DFT results

GW (G0W0@HSE06) run on calcite CaCO3 [R-3c] finished: calculated direct band gap = 9.039 eV
GGA-PBEsol run on Zn4SSe2Te [I-42m], -3% uniaxial strain along [001] finished: calculated direct band gap = 1.239 eV
RS-DDH run on Ca₂MgN₆C₆O₆ [#148] finished: calculated direct band gap = 6.978 eV
B3PW91 run on KNa₂Bi [#225], in the unit cell of KNa₂Sb finished: calculated direct band gap = 1.222 eV
rSCAN run on CsPbIrH₆ [#156] finished: calculated direct band gap = 2.493 eV
HSE run on Fr₂AgGaF₆ [#225] finished: calculated direct band gap = 4.837 eV
r²SCAN run on BaPtWO₆ [#149] finished: calculated direct band gap = 2.139 eV
SCAN run on Al₃B₂As₅ [#160] finished: calculated direct band gap = 0.778 eV
r2SCAN+rVV10 run on rubidium tetrafluorozincate (Rb₂ZnF₄) [#139], in the unit cell of Rb₂CdF₄ finished: calculated direct band gap = 5.918 eV
HSE run on Sn2GeSi5 [P3m1], -0.8% biaxial strain in the (0001) plane (remark: doubtful) finished: calculated direct band gap = 0.309 eV
HSE run on CaHe₂HfF₆ [#225] finished: calculated direct band gap = 10.12 eV
r2SCAN+D3(BJ) run on Al₄GeO₈ [#12], +2% [100] uniaxial strain, lateral dimensions fixed finished: calculated direct band gap = 4.719 eV
HISS run on Ga2Al3As5 [I-4m2] finished: calculated direct band gap = 2.352 eV
N12-SX run on AlBP₂ [#160], under 1.5 GPa pressure finished: calculated direct band gap = 2.601 eV
GGA-PBEsol run on HfZrTi₂Ni₄Ge₄ [#6], strained +2.25% in shear between [010] and [001] finished: calculated direct band gap = 0.579 eV
DSH run on CdMg₃SeTe₃ [#156] finished: calculated direct band gap = 2.775 eV